First-principles data

We ran r2SCAN+rVV10 on Ba8Te4Se3S (R-3m) (at 600 K) and found that its frequency below which heat is carried (50%) is 38 cm-1 and its frequency below which heat is carried (90%) is 80 cm-1.